Computed values

ordered Ba3.5Ca0.5IrO6 (space group R32, no. 155) was studied in r²SCAN, where its Ba 5p electron count per atom (filled states) equals 5.8, its occupied Ba 5p band centre relative to the VBM equals -12.27 eV, its Ir 5d electron count per atom (filled states) equals 6.7, its occupied Ir 5d band centre relative to the VBM equals -3.41 eV, its O 2p electron count per atom (filled states) equals 5.1 and its occupied O 2p band centre relative to the VBM equals -3.15 eV.
Within r2SCAN+rVV10, tetragonal CoSe is found to have an ε″ (interband, 0.5 eV) of 32, an ε″ (interband, 0.75 eV) of 16, an ε″ (interband, 1 eV) of 10, an ε″ (interband, 1.25 eV) of 16, an ε″ (interband, 1.5 eV) of 17 and an ε″ (interband, 2 eV) of 10.
HfTa2 (space group P6_3/mmc, no. 194) was studied in r²SCAN, where its net magnetic moment μ equals 0.0 Bohr magnetons per atom.
Within r²SCAN, SrIrPtAl2 (space group P4/nmm) is found to have a Sr-4d N(EF) per eV per Sr atom of 0.32, an Ir-5d N(EF) per eV per Ir atom of 0.25, a Pt-5d N(EF) per eV per Pt atom of 0.20 and an Al-3p N(EF) per eV per Al atom of 0.39.